Calculated properties

a-InGaZnO4 (cooling rate 270 K/ps), Ga atom (bonded to 5 O; 3.85 Å from the defect) at an O vacancy (charge +2; the missing O was bonded to 2 In and 2 Zn; nearest metals In at 2.2 Å, In at 2.4 Å, Zn at 2.7 Å, Zn at 2.9 Å and Zn at 3.1 Å) | LAK on r2SCAN geometries (remark: such values missed their lab check; a learned potential made the glass) | ⁷¹Ga quadrupole coupling C_Q (eQV_zz/h): 15.0 MHz